Simulation summary

An In atom (bonded to 6 O at 2.03 to 2.34 Å) in amorphous InGaZnO4 (cooled at 3 K/ps) (defect-free, quenched sample 4) was studied in r2SCAN with semicore states (remark: such values missed their lab check, which had only other elements; a learned potential made the glass), where its ¹¹⁵In NMR quadrupolar coupling parameter C_Q equals -374 MHz.